DFT results

We ran MGGAC on Cs2AlF5 [#123] and found that its direction-averaged hole mass mh (harmonic mean) is 4.979 m_0. When a slab cut parallel to the (001) plane of AgFeO2 (~10 Å thick, indexed on the ordered crystal's axes) is calculated with optPBE-vdW, the work function Φ is 4.59 eV.